Compound & Space group & Functional & Result \\
\hline
NbCr$_{2}$W$_{2}$ intermetallic & Cm, no. 8 & r²SCAN & Cr–neighbour distance averaged over the 8 closest atoms 2.651 Å; Nb–neighbour distance averaged over the 8 closest atoms 2.681 Å \\
zirconium aluminum chromium oxide (Zr$_{6}$AlCrO$_{2}$) & Amm2, no. 38 & r²SCAN & Cr–neighbour distance averaged over the 8 closest atoms 2.755 Å \\
Nb$_{5}$CrW$_{4}$ intermetallic & Cm, no. 8 & r²SCAN & Cr–neighbour distance averaged over the 8 closest atoms 2.742 Å; Nb–neighbour distance averaged over the 8 closest atoms 2.788 Å \\
Mn$_{3}$CrGa$_{2}$ intermetallic & Amm2, no. 38 & r²SCAN & Cr–neighbour distance averaged over the 8 closest atoms 2.447 Å \\
Ti6V6CrCu2 & Fmmm & r²SCAN & Cr–neighbour distance averaged over the 8 closest atoms 2.623 Å \\
Hf$_{3}$Cr$_{2}$FeAu$_{3}$Si$_{6}$ & F222, no. 22 & r²SCAN & Cr–neighbour distance averaged over the 8 closest atoms 2.623 Å \\
V3Cr2W3 & Fmmm & r²SCAN & Cr–neighbour distance averaged over the 8 closest atoms 2.620 Å \\